Computed values

crystal  system  method  remark  magnetic moment of the Mn solute [μB]
Mn in the Cu (fcc) Σ27 (115)[1-10] symmetric tilt grain boundary  substituting for Cu, 1.0 solute atoms per nm²  LDA  may depend on the cell's size  3.61
Mn on the Si sublattice at the (101) twin in C54 TiSi2  2.49 solute atoms per nm², with a the shortest axis and c the longest  LDA  -  2.39
Mn substituting for Cu at the Σ5 (310)[001] symmetric tilt grain boundary in θ-CuAl2  2.2 solute atoms per nm²  PBEsol  may include another fault beside the boundary; the solute's site lies off the boundary plane; the functionals differ on the solute's moment  1.39